HSE06 hybrid DFT predicts that a Ga dangling bond with N_3 back-bonding and an added Br, near the SiO2/GaN interface on the polar faces (distance from interface 1 0.7 Å, within GaN, (0001) Ga-face in contact with SiO2) (remark: one site in one model; the site was built around H, so may be tight; a lower structure may be missing; the passivant doesn't stay bonded at the defect; the defect moves or rebonds away from this site; not checked against measurements) has a passivation energy ΔE_pass w.r.t. molecular Br2 at EF − E_VBM = Eg/2 in GaN (< 0 if exothermic) of -0.45 eV and a passivation energy E_pass (HBr in, 1/2 H2 out, negative = exothermic) at midgap Fermi level of GaN of 0.10 eV. HSE06 hybrid DFT gives a Si dangling bond (backed by two N and one O) with added Br near the interface of Si4O5N2 on Si(001) (4.1 Å into the amorphous Si4O5N2 from interface 1) (remark: one site in one model; the site was built around H, so may be tight; a lower structure may be missing; not checked against measurements) a defect passivation energy with chemical potentials set by Br2 molecules (Fermi energy at Si midgap, negative if exothermic) of -0.17 eV and a passivation energy with HBr, releasing 1/2 H2 (negative if exothermic, Fermi level at Si midgap) of 0.37 eV.